Simulation summary

Ho2Co3Ge5 (C2/c, no. 15) by r²SCAN => Ge 4p PDOS per atom integrated over occupied states 2.9, band center ε_4p − EF of occupied Ge states -3.82 eV
CaZn2GaSi (I-4m2, no. 119) by r²SCAN => PDOS(EF) of calcium 3d orbitals per eV per atom of Ca 0.20, PDOS(EF) of zinc 3d orbitals per eV per atom of Zn 0.009, PDOS(EF) of gallium 4s orbitals per eV per atom of Ga 0.076, PDOS(EF) of gallium 4p orbitals per eV per atom of Ga 0.28, PDOS(EF) of silicon 3p orbitals per eV per atom of Si 0.20
CaCo2GeP (I4mm, no. 107) by r²SCAN => first-neighbor distance r(Co–P) 2.20 Å, first-neighbor distance r(Co–Ge) 2.32 Å, first-neighbor distance r(Ca–Ge) 3.05 Å
AlTa6C3S6 (C2/m, no. 12) by r²SCAN => mean interband ε″ (800–2500 nm) 16